Computed values

Crystal; System; Method; Remark; Result
non-crystalline In–Ga–Zn oxide with [In]:[Ga]:[Zn] = 2:1:1; "Zn atom (neighbours O at 1.87, 1.93, 1.96 and 1.99 Å; nearest metal In at 3.05 Å; 3.72 Å from the defect) at interstitial H (charge 0; as H on metal; nearest metals Zn at 1.7 Å, In at 2.1 Å, Zn at 2.6 Å, In at 2.8 Å and In at 3.0 Å)"; HSE06 on r2SCAN geometries; "a learned potential made the glass; the structure isn't a minimum in HSE06; this form is never the stable one in HSE06"; "net s spin on the atom (in its PAW sphere) -0.001 electrons; net p spin on the atom (in its PAW sphere) 0.000 electrons; net d spin on the atom (in its PAW sphere) 0.006 electrons"
neutral O atom interacting with a neutral F atom in vacuum; positive sign corresponds to δ+ on F, lowest electronic state obtained; scalar-relativistic r2SCAN; -; "dipole moment (0.3 Å apart) -0.36 D; dipole moment (0.35 Å apart) -0.27 D; dipole moment (0.4 Å apart) 0.38 D; dipole moment (0.45 Å apart) 1.44 D; dipole moment (0.5 Å apart) 0.65 D; dipole moment (0.6 Å apart) -1.25 D"
lanthanum–germanium co-doped tetragonal Hf₀.₅Zr₀.₅O₂ (P42/nmc), on 6.25% and 3.12% of cation sites respectively, with 1.56% of O sites vacant as compensation; cell and ions relaxed to zero stress, single Zr₁₅Hf₁₄La₂GeO₆₃ SQS cell; PBEsol; not checked against measurements; mean optical permittivity 5.30
amorphous ternary oxide containing gallium and zinc in a mole ratio of 1 to 5; "Zn atom (bonded to 3 O; to 4 O without the defect; 2.64 Å from the defect) at an O vacancy (charge +2; the missing O was bonded to 1 Ga and 2 Zn; nearest metals Zn at 2.3 Å, Zn at 2.6 Å, Zn at 2.7 Å, Zn at 2.7 Å and Ga at 3.1 Å)"; r2SCAN; "such values missed their lab check; a learned potential made the glass; includes a lasting rearrangement of the glass"; "quadrupole coupling C_Q of ⁶⁷Zn 53.7 MHz; field-gradient asymmetry η 0.49"
a-HfO₂ with an OH site density of 6.7 sites/nm²; reaction OH* + Hacac → acac* + H2O (Hacac = acetylacetone (enol)), supercell area of 1.19 nm²; ωB97M-V//r2SCAN+rVV10; "not checked against measurements; one patch of a glass that a learned potential made"; "reaction energy (from the separated reactants to the adsorbed products) -1.42 eV; reaction energy (from the separated reactants to the separated products) -0.66 eV; desorption energy of the gaseous product 0.76 eV"
alpha-beryllium monoxide; F replacing O neighboring an O vacancy, charge state +1; r2SCAN; -; "Bader charge of Be (one atom 1.2 Å from the defect's centre) 0.37 e; Bader charge of Be (one atom 1.9 Å from the defect's centre) 1.73 e; Bader charge of Be (mean over 2 atoms 2.1 Å from the defect's centre) 1.65 e; Bader charge of O (mean over 4 atoms 2.3 Å from the defect's centre) -1.73 e; Bader charge of Be (mean over 2 atoms 2.7 Å from the defect's centre) 1.73 e; Bader charge of Be (one atom 2.9 Å from the defect's centre) 1.66 e"
selenium ad-atom on a single freestanding sheet of 2H-phase WSe₂; -; r2SCAN+rVV10; such values missed their lab check; "transition level above valence band (0/-1) 1.96 eV; transition level below conduction band (0/-1) -0.26 eV; transition level relative to the vacuum level (0/-1) -3.38 eV"
gas-phase dissociative ionization e⁻ + W(O)Me → WMe⁺ + O + 2 e⁻; -; PBE0-D3(BJ)//ωB97X-D3(BJ); not checked against measurements; thermochemical threshold energy at 0 K 14.46 eV